Relaxed structures from a DFT study of these cases:
- an O vacancy with added 2 F near the interface of La-doped HfO2/SiO2 on Si(001)
- an O vacancy near the interface of La-doped HfO2/SiO2 on Si(001)

They can include metastable forms and reference structures, such as a clean host or a free molecule. Learned potentials proposed many of the starting structures, and made any amorphous part.

A periodic cell (F2H4Hf29La4O127Si122), relaxed in r2SCAN:
288
Lattice="10.8885 0 0 0 10.8885 0 -0.2157 0.2866 38.3443" pbc="T T T"
Si 7.338 1.511 0.148
Si 6.429 6.611 0.317
Si 3.554 9.488 0.275
Si 9.242 3.98 0.465
Si 4.294 4.36 0.496
Si 1.641 7.021 0.45
Si 9.936 10.046 0.485
Si 0.682 0.966 0.597
Si 5.524 2.638 1.489
Si 5.322 8.338 1.506
Si 10.874 8.22 1.641
Si 8.008 5.517 1.704
Si 2.499 0.047 1.762
Si 8.249 0.103 1.792
Si 10.758 2.79 1.808
Si 2.777 5.533 1.844
Si 4.037 1.424 2.927
Si 6.733 9.604 2.95
Si 6.724 4.064 3.034
Si 9.446 6.886 2.981
Si 1.32 4.152 3.069
Si 4.089 6.991 3.093
Si 9.447 1.493 3.239
Si 1.258 9.541 3.157
Si 5.37 0.067 4.338
Si 2.704 2.776 4.375
Si 5.404 5.512 4.382
Si 10.812 5.531 4.377
Si 8.091 8.243 4.35
Si 10.823 0.064 4.49
Si 8.056 2.827 4.517
Si 2.673 8.239 4.483
Si 4.022 4.167 5.746
Si 1.346 1.427 5.787
Si 6.692 1.412 5.786
Si 9.476 4.191 5.791
Si 1.286 6.859 5.782
Si 6.78 6.861 5.752
Si 4.047 9.622 5.778
Si 9.432 9.582 5.773
Si 8.086 0.056 7.124
Si 5.358 2.805 7.133
Si 10.843 2.804 7.119
Si 2.656 5.497 7.124
Si 5.405 8.23 7.109
Si 10.82 8.242 7.128
Si 2.696 0.073 7.159
Si 8.13 5.537 7.158
Si 4.023 1.45 8.521
Si 9.463 1.428 8.464
Si 1.309 4.148 8.498
Si 6.75 4.152 8.488
Si 4.033 6.868 8.469
Si 9.487 6.897 8.515
Si 1.314 9.59 8.497
Si 6.75 9.591 8.495
Si -0.034 0.104 9.832
Si 5.415 0.093 9.849
Si 8.086 2.76 9.845
Si -0.031 5.529 9.849
Si 5.39 5.518 9.847
Si 2.645 2.787 9.873
Si 2.679 8.21 9.854
Si 8.114 8.248 9.86
Si 9.485 4.128 11.136
Si 4.03 4.137 11.2
Si 6.76 6.874 11.214
Si 4.057 9.609 11.167
Si 9.482 9.647 11.169
Si 1.298 1.443 11.264
Si 6.726 1.437 11.287
Si 1.342 6.841 11.252
Si 8.121 5.431 12.494
Si -0.041 8.29 12.495
Si 5.414 8.284 12.547
Si 5.299 2.795 12.65
Si 10.794 2.843 12.592
Si 2.7 5.422 12.624
Si 2.73 10.953 12.553
Si 8.162 10.98 12.597
Si 9.509 6.834 13.741
Si 6.739 4.154 13.935
Si 4.081 6.873 13.868
Si 1.334 9.631 13.873
Si 6.803 9.617 13.945
Si 9.458 1.502 13.998
Si 3.934 1.422 14.093
Si 1.322 4.056 14.061
Si 0.341 0.462 15.102
Si 0.244 5.845 15.115
Si 7.978 7.925 15.097
Si 2.51 8.034 15.134
Si 5.67 5.8 15.219
Si 5.655 0.307 15.273
Si 7.824 2.612 15.346
Si 2.011 2.167 15.421
O 1.366 6.949 15.582
O 6.83 6.897 15.667
O 6.732 1.449 15.767
O 8.934 8.387 16.349
H -0.064 10.872 16.442
H 5.063 5.243 16.454
O 10.446 5.421 16.533
O 3.225 8.549 16.513
O 5.081 10.47 16.62
O 8.313 3.356 16.723
O 2.056 2.338 17.093
Si 3.843 9.767 17.366
O 2.673 10.807 17.675
Si 8.977 8.321 17.949
Si 10.581 5.639 18.109
Si 8.219 3.956 18.222
Si 1.962 1.229 18.31
O 7.314 5.298 18.304
O 9.977 7.122 18.539
O 7.506 7.963 18.496
O 9.481 9.751 18.459
O 1.218 5.586 18.644
O 0.423 0.803 18.662
O 9.693 4.444 18.755
O 4.412 9.183 18.77
O 5.288 6.688 19.068
O 7.598 2.823 19.168
Si 6.91 6.603 19.186
Si 10.361 10.659 19.477
O 2.662 1.663 19.695
Si 4.371 7.848 19.711
O 5.788 0.975 19.875
Si 2.155 5.79 19.945
O 2.878 7.24 19.91
O 3.307 4.676 20.07
Si 6.617 2.27 20.325
O 0.372 9.509 20.253
O 9.437 0.546 20.514
O 5.627 3.534 20.728
O 7.42 6.614 20.713
O 2.935 9.863 20.881
O 5.172 8.437 21.008
Hf 4.826 10.583 21.05
O 1.124 5.701 21.229
O 0.665 3.074 21.25
Si 4.288 4.272 21.305
La 9.975 7.473 21.481
Si 1.47 9.721 21.488
Hf 2.176 1.844 21.641
O 7.488 2.052 21.679
F 9.726 4.886 21.678
O 8.503 9.159 21.662
Si 0.402 4.425 22.013
O 4.905 5.532 22.117
O 1.102 0.242 22.205
Hf 8.42 0.254 22.192
O 4.002 0.941 22.317
O 3.408 3.4 22.332
Hf 6.807 8.254 22.345
O 6.362 10.383 22.34
O 1.139 8.477 22.42
La 7.293 4.447 22.713
O 7.854 6.762 23.141
O 9.694 0.468 23.63
O 0.558 4.41 23.566
O 10.191 7.448 23.738
O 2.59 6.724 23.769
O 5.271 8.107 23.818
O 1.979 1.914 23.91
Hf 4.46 6.342 23.943
F 9.034 3.616 23.987
O 5.729 2.732 24.051
Hf 4.003 1.774 24.208
O 7.536 9.116 24.302
Hf 1.12 7.825 24.486
O 6.195 5.247 24.558
Hf 0.513 0.786 24.657
O 1.383 9.86 24.944
Hf 8.621 7.507 24.984
O 4.213 10.828 24.998
Hf 5.848 9.689 25.288
Hf 10.54 4.296 25.386
O 8.916 5.58 25.644
O 0.62 6.085 25.562
O 10.371 2.149 25.779
Hf 5.901 3.736 25.855
O 4.136 5.762 25.877
O 4.164 2.659 26.173
O 9.809 8.525 26.234
O 2.216 7.886 26.327
O 7.552 2.903 26.45
O 4.717 8.65 26.554
Hf 2.746 9.823 26.579
O 1.851 0.852 26.652
O 6.662 10.816 26.693
O 1.422 3.967 26.755
Hf 2.235 5.867 26.765
O 7.359 7.489 26.829
Hf 9.089 1.996 27.418
O 6.297 5.075 27.411
Hf 5.321 6.859 27.363
O 9.78 4.095 27.494
Hf 8.276 5.527 27.587
O 9.625 10.922 27.732
Hf 3.12 1.967 27.805
O 4.017 10.883 27.942
Hf 8.942 8.851 27.984
O 3.731 5.954 28.292
O 1.035 6.109 28.411
O 1.655 9.569 28.397
Hf 6.101 0.359 28.554
O 9.207 6.879 28.704
O 10.661 2.141 28.815
Hf 0.589 4.041 28.75
O 7.559 1.79 28.98
O 4.972 2.133 29.036
O 2.444 3.388 29.112
O 7.385 9.644 29.094
Hf 0.282 11.068 29.164
O 5.716 7.256 29.291
O 8.014 4.674 29.459
O 10.287 9.185 29.495
O 2.205 0.925 29.55
Hf 1.085 7.729 29.677
O 3.149 8.025 29.782
Hf 3.185 10.039 29.965
Hf 6.672 3.317 30.143
Hf 4.068 6.185 30.237
O 5.192 10.227 30.152
O 5.063 4.449 30.509
O -0.087 4.649 30.631
Hf 6.414 8.641 30.644
O 2.123 5.83 30.848
Hf 9.049 5.903 30.85
O 8.036 7.603 30.931
O 10.671 7.165 31.035
La 3.541 2.361 31.12
O -0.135 0.535 31.177
O 1.454 9.254 31.177
O 6.061 2.022 31.648
O 1.144 2.909 31.729
O 5.038 7.461 31.744
Si 1.291 4.692 31.774
O 7.814 4.276 31.864
O 3.29 10.911 31.851
La 9.712 8.991 31.979
Si 0.019 1.802 32.181
O 9.411 2.355 32.311
O 2.91 4.319 32.512
O 7.199 9.611 32.463
O 9.223 6.545 32.952
Hf 2.236 9.708 33.049
Si 8.442 3.393 33.079
O 0.614 5.214 33.141
Si 5.981 1.976 33.273
Si 4.574 7.453 33.313
O 3.042 7.944 33.367
O 4.778 3.051 33.614
O 0.505 1.342 33.685
O 4.748 5.879 33.74
O 5.716 0.471 33.808
Si 3.929 4.465 33.76
O 7.338 2.553 33.911
Si 10.114 5.603 33.882
O 0.255 9.738 33.866
Si 6.428 9.875 33.874
O 5.454 8.577 34.099
O 9.279 4.232 34.158
O 3.028 10.664 34.608
Si 0.017 11.097 34.768
O 3.192 4.462 35.169
O 7.359 9.903 35.217
O 9.395 0.551 35.252
O 10.504 6.189 35.331
Si 2.596 0.409 36
O 2.733 2.025 36.017
O 0.973 11.011 36.074
Si 8.22 10.831 36.228
Si 2.479 3.585 36.306
O 0.927 4.057 36.353
Si 0.086 5.416 36.665
O 7.233 0.991 37.027
O 3.455 10.646 37.227
H 6.86 7.413 37.427
O 9.028 9.973 37.355
O 9.677 5.014 37.525
O 0.967 6.484 37.479
H 0.83 1.811 37.633
O 3.168 3.947 37.704
O 8.024 3.125 38.202
O 5.099 5.762 38.191
O 2.418 8.479 38.227

A periodic cell (F2H4Hf29La4O127Si122), relaxed in r2SCAN:
288
Lattice="10.8885 0 0 0 10.8885 0 -0.2157 0.2866 38.3443" pbc="T T T"
Si 7.345 1.485 0.111
Si 6.388 6.603 0.309
Si 3.547 9.473 0.286
Si 9.23 3.974 0.431
Si 4.27 4.344 0.52
Si 1.628 7.012 0.457
Si 9.933 10.03 0.503
Si 0.658 0.964 0.587
Si 5.519 2.627 1.484
Si 5.296 8.328 1.52
Si 2.481 0.051 1.749
Si 7.989 5.515 1.675
Si 10.864 8.211 1.656
Si 8.229 0.096 1.785
Si 10.732 2.793 1.796
Si 2.756 5.532 1.861
Si 4.006 1.436 2.921
Si 6.701 4.075 3.022
Si 9.407 6.891 2.975
Si 6.699 9.616 2.95
Si 1.279 4.162 3.071
Si 4.055 7.001 3.107
Si 9.411 1.507 3.229
Si 1.233 9.558 3.157
Si 5.33 0.082 4.338
Si 8.053 8.255 4.348
Si 2.666 2.788 4.372
Si 5.374 5.522 4.381
Si 10.769 5.543 4.377
Si 10.785 0.081 4.485
Si 8.021 2.842 4.514
Si 2.636 8.259 4.49
Si 3.978 4.187 5.743
Si 1.3 1.449 5.787
Si 6.646 1.437 5.783
Si 9.428 4.213 5.794
Si 1.237 6.883 5.781
Si 6.735 6.881 5.754
Si 4.002 9.647 5.784
Si 9.387 9.605 5.77
Si 8.037 0.082 7.122
Si 5.309 2.829 7.134
Si 10.793 2.83 7.119
Si 2.607 5.523 7.121
Si 5.355 8.254 7.11
Si 10.769 8.267 7.13
Si 2.644 0.099 7.164
Si 8.08 5.561 7.163
Si 3.964 1.485 8.525
Si 9.402 1.463 8.465
Si 1.25 4.184 8.496
Si 6.689 4.186 8.493
Si 3.972 6.903 8.47
Si 9.428 6.931 8.52
Si 1.251 9.624 8.502
Si 6.69 9.625 8.493
Si 10.788 0.142 9.836
Si 5.323 5.554 9.85
Si 5.354 0.127 9.852
Si 2.579 2.826 9.873
Si 8.024 2.796 9.851
Si 10.798 5.564 9.852
Si 2.615 8.246 9.858
Si 8.048 8.286 9.86
Si 9.418 4.171 11.143
Si 3.949 4.185 11.203
Si 6.685 6.921 11.214
Si 3.984 9.655 11.172
Si 9.4 9.697 11.17
Si 1.225 1.492 11.266
Si 6.654 1.479 11.293
Si 1.271 6.885 11.26
Si 8.047 5.482 12.492
Si 10.766 8.344 12.487
Si 2.654 0.119 12.557
Si 8.083 0.138 12.614
Si 5.213 2.839 12.645
Si 10.72 2.887 12.606
Si 2.623 5.47 12.64
Si 5.334 8.328 12.552
Si 9.421 6.901 13.738
Si 6.647 4.209 13.916
Si 3.995 6.933 13.885
Si 1.239 9.695 13.863
Si 9.377 1.555 14.018
Si 6.703 9.674 13.957
Si 3.841 1.485 14.104
Si 1.235 4.112 14.081
Si 0.264 0.52 15.127
Si 0.146 5.912 15.114
Si 7.885 7.989 15.1
Si 2.405 8.106 15.125
Si 5.591 5.851 15.221
Si 5.55 0.366 15.289
Si 7.716 2.675 15.334
Si 1.926 2.239 15.464
O 1.273 7.01 15.58
O 6.761 6.936 15.677
O 6.639 1.505 15.773
O 8.821 8.487 16.357
H 4.997 5.281 16.457
O 10.313 5.516 16.525
O 3.082 8.671 16.497
H 10.749 10.902 16.457
O 4.955 10.559 16.642
O 8.161 3.468 16.701
O 1.974 2.442 17.134
Si 3.702 9.865 17.383
O 2.545 10.916 17.711
Si 8.851 8.421 17.955
Si 10.421 5.728 18.101
Si 8.068 4.027 18.212
Si 1.864 1.344 18.369
O 7.175 5.373 18.375
O 7.379 8.069 18.502
O 9.408 9.823 18.486
O 1.047 5.751 18.649
O 9.811 7.198 18.552
O 0.303 0.942 18.679
O 9.552 4.505 18.729
O 4.223 9.252 18.772
O 7.441 2.846 19.111
O 5.173 6.814 19.105
Si 6.789 6.719 19.208
Si 10.253 10.789 19.486
O 2.548 1.749 19.774
O 3.18 4.809 19.84
Si 4.255 7.974 19.758
O 5.639 0.947 19.95
Si 2.021 5.915 19.923
O 2.753 7.365 19.994
Si 6.44 2.3 20.26
O 0.299 9.687 20.301
O 9.273 0.631 20.505
O 5.439 3.572 20.582
O 7.331 6.728 20.735
O 5.091 8.611 21.012
Si 4.158 4.457 21.091
O 2.838 10.028 21.052
O 0.544 3.135 21.226
O 1.02 5.757 21.242
Hf 4.699 10.726 21.311
La 9.932 7.633 21.442
F 9.574 4.999 21.494
O 7.284 2.129 21.637
Si 1.343 9.907 21.577
O 8.361 9.218 21.714
Hf 2.162 2.057 21.756
O 4.844 5.744 21.788
Si 0.208 4.486 21.948
Hf 8.223 0.322 22.164
O 3.22 3.745 22.177
O 0.966 0.423 22.301
La 7.144 4.593 22.406
Hf 6.661 8.232 22.413
O 3.928 1.186 22.528
O 0.959 8.681 22.51
O 6.232 10.401 22.595
O 7.62 6.666 23.267
O 0.052 4.357 23.508
O 9.471 0.509 23.599
O 2.404 6.801 23.678
O 10.113 7.359 23.673
O 5.15 7.961 23.71
Hf 4.24 6.259 23.754
O 1.854 2.085 23.928
O 5.555 4.517 24.076
F 7.843 3.241 24.179
O 7.467 9.015 24.386
Hf 0.364 0.786 24.452
Hf 0.978 7.917 24.545
O 5.798 1.398 24.743
Hf 3.708 1.532 24.685
O 3.951 10.456 24.83
Hf 8.593 7.398 24.991
O 1.197 9.974 25.05
Hf 5.982 10.139 25.155
Hf 10.733 4.285 25.518
O 0.696 6.084 25.548
Hf 6.252 3.323 25.569
O 8.992 5.414 25.559
O 4.155 6.121 25.74
O 10.396 2.112 25.752
O 9.926 8.379 26.162
O 4.35 2.819 26.263
O 2.233 7.95 26.286
O 2.467 1.001 26.382
O 4.959 8.799 26.493
Hf 2.957 9.79 26.547
O 1.578 4.016 26.731
Hf 2.369 5.942 26.722
O 6.327 5.089 26.825
O 6.899 10.861 26.755
O 7.761 3.052 26.858
O 7.541 7.358 26.869
Hf 5.448 6.909 27.176
Hf 9.294 1.913 27.545
O 9.988 4.068 27.55
Hf 8.253 5.279 27.487
O 9.809 10.834 27.788
Hf 3.458 1.974 27.908
Hf 9.093 8.651 27.973
O 4.213 10.826 28.001
O 3.892 5.913 28.174
O 1.2 6.112 28.406
O 1.807 9.599 28.394
Hf 6.337 0.238 28.62
O 9.301 6.677 28.668
O 0.015 2.077 28.809
Hf 0.8 4.04 28.757
O 7.778 1.629 29.137
O 5.198 2.054 29.091
O 2.648 3.37 29.13
O 7.545 9.479 29.064
O 5.844 7.146 29.206
Hf 0.425 10.968 29.252
O 7.962 4.607 29.404
O 10.424 9.048 29.481
O 2.368 0.899 29.553
Hf 1.215 7.695 29.7
O 3.278 7.968 29.788
Hf 3.35 9.997 29.948
Hf 4.205 6.084 30.124
Hf 6.772 3.191 30.184
O 5.364 10.117 30.19
O 5.15 4.348 30.517
O 0.021 4.571 30.608
Hf 6.515 8.482 30.6
Hf 9.161 5.815 30.736
O 2.274 5.688 30.832
O 8.167 7.513 30.895
O -0.08 7.069 31.024
O 1.561 9.268 31.138
O -0.055 0.477 31.22
La 3.632 2.31 31.21
O 6.124 1.953 31.713
O 1.226 2.843 31.748
O 5.156 7.311 31.706
O 7.933 4.203 31.83
Si 1.395 4.622 31.791
O 3.43 10.857 31.853
La 9.786 8.865 32.008
Si 0.1 1.744 32.218
O 9.496 2.293 32.354
O 7.311 9.505 32.46
O 2.968 4.226 32.599
O 9.309 6.516 32.912
Hf 2.34 9.67 33.034
Si 8.526 3.352 33.087
O 0.687 5.173 33.128
Si 6.066 1.915 33.333
Si 4.659 7.368 33.266
O 3.134 7.894 33.29
O 0.59 1.285 33.718
O 4.853 2.98 33.685
O 5.829 0.396 33.836
Si 4.006 4.401 33.823
O 4.816 5.816 33.765
O 7.42 2.532 33.938
Si 10.185 5.58 33.857
O 0.35 9.674 33.856
Si 6.524 9.787 33.856
O 5.525 8.502 34.053
O 9.349 4.215 34.154
O 3.087 10.638 34.609
Si 0.085 11.019 34.772
O 9.455 0.463 35.24
O 3.291 4.421 35.246
O 7.427 9.806 35.222
O 10.559 6.182 35.306
Si 2.641 0.37 36.006
O 2.744 1.99 36.038
O 1.026 10.933 36.089
Si 8.265 10.768 36.219
Si 2.496 3.55 36.334
O 0.951 4.046 36.321
Si 0.102 5.398 36.647
O 7.28 0.954 36.995
O 3.503 10.615 37.234
H 6.797 7.416 37.413
O 9.05 9.929 37.372
O 9.679 4.984 37.483
O 0.958 6.461 37.493
H 0.767 1.794 37.604
O 3.114 3.902 37.767
O 8.009 3.114 38.175
O 5.054 5.754 38.191
O 2.396 8.475 38.23

A periodic cell (F2H4Hf29La4O127Si122), relaxed in r2SCAN:
288
Lattice="10.8885 0 0 0 10.8885 0 -0.2157 0.2866 38.3443" pbc="T T T"
Si 7.342 1.499 0.141
Si 6.426 6.602 0.323
Si 3.551 9.477 0.283
Si 9.248 3.97 0.46
Si 4.292 4.35 0.504
Si 1.639 7.01 0.452
Si 9.943 10.037 0.487
Si 0.685 0.957 0.602
Si 5.52 2.621 1.487
Si 5.314 8.324 1.516
Si 10.87 8.205 1.643
Si 8.009 5.505 1.701
Si 2.495 0.033 1.771
Si 8.245 0.087 1.787
Si 10.752 2.777 1.813
Si 2.771 5.521 1.85
Si 4.031 1.411 2.933
Si 6.718 4.05 3.031
Si 9.44 6.873 2.985
Si 6.726 9.592 2.954
Si 1.312 4.139 3.075
Si 4.08 6.977 3.101
Si 9.437 1.478 3.239
Si 1.249 9.526 3.161
Si 5.359 0.051 4.345
Si 2.693 2.759 4.38
Si 5.395 5.494 4.384
Si 10.8 5.514 4.384
Si 8.079 8.226 4.355
Si 10.809 0.047 4.493
Si 8.043 2.809 4.518
Si 2.66 8.223 4.49
Si 1.33 1.409 5.791
Si 6.679 1.397 5.792
Si 4.009 4.15 5.75
Si 9.46 4.172 5.796
Si 1.273 6.843 5.789
Si 6.765 6.843 5.756
Si 4.032 9.605 5.785
Si 9.418 9.566 5.779
Si 5.34 2.786 7.139
Si 10.822 2.781 7.124
Si 2.64 5.478 7.13
Si 5.385 8.208 7.114
Si 10.802 8.223 7.136
Si 8.069 10.925 7.13
Si 2.675 0.053 7.166
Si 8.111 5.516 7.165
Si 4.001 1.432 8.526
Si 9.441 1.406 8.476
Si 1.286 4.129 8.499
Si 6.729 4.131 8.498
Si 4.013 6.846 8.48
Si 9.466 6.877 8.521
Si 1.292 9.57 8.508
Si 6.728 9.57 8.497
Si 10.826 0.077 9.848
Si 8.06 2.736 9.857
Si 2.616 2.768 9.875
Si -0.056 5.504 9.853
Si 5.367 5.493 9.861
Si 2.653 8.186 9.864
Si 8.087 8.226 9.863
Si 5.39 10.957 9.851
Si 9.458 4.108 11.146
Si 3.995 4.113 11.209
Si 6.739 6.853 11.223
Si 4.033 9.588 11.172
Si 9.446 9.618 11.184
Si 1.27 1.428 11.27
Si 6.695 1.409 11.294
Si 1.312 6.815 11.261
Si 8.096 5.408 12.509
Si 10.803 8.249 12.507
Si 10.762 2.822 12.605
Si 2.668 5.4 12.637
Si 5.388 8.261 12.553
Si 2.7 10.933 12.552
Si 8.124 10.952 12.614
Si 5.255 2.757 12.653
Si 9.483 6.793 13.785
Si 6.689 4.125 13.921
Si 4.05 6.86 13.875
Si 1.29 9.613 13.851
Si 9.418 1.483 14.009
Si 6.765 9.588 13.968
Si 3.897 1.384 14.112
Si 1.289 4.032 14.077
Si 0.302 0.431 15.101
Si 7.937 7.892 15.118
Si 2.473 8.04 15.118
Si 0.233 5.817 15.168
Si 5.628 5.767 15.219
Si 5.61 0.267 15.31
Si 7.762 2.59 15.339
Si 1.97 2.139 15.429
O 1.352 6.942 15.574
O 6.794 6.853 15.677
O 6.688 1.419 15.778
O 8.874 8.356 16.383
H 10.793 10.809 16.43
H 5.02 5.203 16.451
O 3.144 8.593 16.498
O 10.525 5.401 16.623
O 8.217 3.378 16.7
O 5.047 10.446 16.673
O 2.004 2.321 17.098
Si 3.792 9.747 17.409
O 2.671 10.823 17.773
Si 8.881 8.278 17.984
Si 8.131 3.923 18.22
Si 10.519 5.594 18.208
Si 1.885 1.235 18.334
O 7.231 5.264 18.368
O 7.394 7.927 18.495
O 9.397 9.698 18.514
O 0.339 0.777 18.608
O 9.864 7.074 18.589
O 9.611 4.364 18.732
O 4.321 9.071 18.781
O 1.079 5.568 18.922
O 7.519 2.757 19.132
O 5.188 6.621 19.161
Si 6.815 6.579 19.226
Si 10.298 10.654 19.47
O 2.492 1.729 19.742
Si 4.275 7.794 19.797
O 5.724 0.969 19.934
O 2.805 7.171 20.113
Si 2.02 5.745 20.233
Si 6.573 2.268 20.342
O 3.162 4.603 20.294
O 0.346 9.546 20.262
O 9.392 0.559 20.51
O 5.614 3.555 20.729
O 7.35 6.648 20.746
O 2.907 9.857 20.855
O 5.126 8.429 21.048
Hf 4.783 10.565 21.104
F 9.653 5.013 21.337
Si 4.308 4.262 21.4
La 10 7.498 21.445
O 0.543 3.098 21.544
O 1.019 5.695 21.536
Si 1.451 9.778 21.487
O 8.481 9.17 21.646
Hf 2.124 1.954 21.702
O 7.471 2.066 21.686
O 4.932 5.549 22.141
O 1.103 0.299 22.214
Hf 8.386 0.255 22.191
Si 0.123 4.421 22.328
Hf 6.813 8.238 22.321
O 3.932 0.896 22.35
O 1.108 8.558 22.446
O 6.334 10.373 22.402
O 3.539 3.344 22.483
La 7.457 4.473 22.74
O 7.871 6.764 23.146
O 9.835 4.176 23.492
O 9.668 0.501 23.618
F 1.227 4.44 23.629
O 10.228 7.397 23.72
O 2.656 6.863 23.785
O 5.334 8.107 23.841
O 1.98 1.928 23.972
Hf 4.494 6.363 23.95
O 5.828 2.656 24.097
Hf 4.039 1.805 24.189
O 7.594 9.122 24.313
O 6.23 5.21 24.539
Hf 1.13 7.89 24.483
Hf 0.496 0.8 24.627
Hf 8.658 7.502 24.964
O 1.394 9.908 24.963
O 4.203 10.842 25.01
Hf 5.88 9.73 25.241
Hf 10.626 4.34 25.442
O 0.69 6.098 25.519
O 8.934 5.543 25.612
O 10.379 2.211 25.718
Hf 5.944 3.733 25.853
O 4.186 5.789 25.879
O 4.186 2.681 26.166
O 9.88 8.502 26.21
O 2.247 7.931 26.334
O 7.659 2.988 26.403
O 4.789 8.68 26.543
Hf 2.797 9.865 26.566
O 6.689 10.869 26.649
O 1.837 0.86 26.75
O 1.509 4.004 26.765
Hf 2.299 5.92 26.765
O 7.422 7.467 26.82
Hf 9.144 2.02 27.411
O 6.326 5.079 27.416
Hf 5.381 6.888 27.356
O 9.871 4.138 27.464
Hf 8.307 5.523 27.568
O 9.684 10.946 27.677
Hf 3.165 1.994 27.808
O 4.069 10.912 27.935
Hf 9.007 8.846 27.962
O 3.777 5.997 28.288
O 1.082 6.142 28.401
O 1.737 9.576 28.414
Hf 6.148 0.369 28.521
O 9.247 6.879 28.686
O 10.718 2.176 28.782
Hf 0.66 4.078 28.759
O 7.612 1.807 28.93
O 5.034 2.153 29.026
O 7.435 9.648 29.047
O 2.503 3.414 29.126
Hf 0.361 11.093 29.096
O 5.776 7.267 29.284
O 8.084 4.661 29.434
O 10.356 9.207 29.452
O 2.27 0.95 29.566
Hf 1.157 7.755 29.679
O 3.219 8.045 29.815
Hf 3.247 10.061 29.971
Hf 6.719 3.325 30.124
O 5.255 10.245 30.138
Hf 4.128 6.199 30.236
O 5.121 4.463 30.499
O -0.036 4.669 30.633
Hf 6.471 8.658 30.628
O 2.179 5.836 30.837
Hf 9.1 5.922 30.828
O 8.1 7.633 30.906
O -0.169 7.188 31.011
O -0.076 0.554 31.119
La 3.595 2.374 31.125
O 1.498 9.263 31.188
O 6.116 2.031 31.632
O 1.193 2.926 31.726
O 5.115 7.459 31.738
O 7.86 4.288 31.84
Si 1.347 4.707 31.776
La 9.777 9.024 31.944
O 3.349 10.914 31.86
Si 0.064 1.806 32.143
O 9.45 2.352 32.262
O 7.249 9.624 32.446
O 2.964 4.332 32.511
O 9.271 6.544 32.924
Si 8.496 3.395 33.044
O 0.68 5.249 33.139
Hf 2.289 9.709 33.053
Si 6.036 1.985 33.258
Si 4.633 7.457 33.303
O 3.1 7.944 33.347
O 4.832 3.059 33.601
O 0.532 1.337 33.651
O 4.802 5.885 33.741
O 5.767 0.482 33.793
Si 3.982 4.472 33.761
O 7.396 2.562 33.889
Si 10.162 5.611 33.863
O 0.297 9.738 33.855
Si 6.478 9.885 33.858
O 9.351 4.222 34.117
O 5.504 8.587 34.087
O 3.071 10.662 34.617
Si 0.048 11.102 34.749
O 9.429 0.555 35.238
O 3.244 4.457 35.171
O 7.402 9.905 35.203
O 10.514 6.189 35.325
Si 2.624 0.411 36.003
O 2.766 2.027 36.015
O 0.999 11.023 36.057
Si 8.254 10.835 36.218
Si 2.503 3.586 36.297
O 0.951 4.059 36.317
Si 0.097 5.406 36.654
O 7.259 0.988 37.015
O 3.463 10.642 37.24
O 9.056 9.973 37.345
H 6.851 7.409 37.433
O 9.694 4.984 37.513
O 0.969 6.471 37.479
H 0.837 1.801 37.637
O 3.16 3.951 37.707
O 8.022 3.118 38.203
O 5.097 5.752 38.198
O 2.412 8.471 38.228
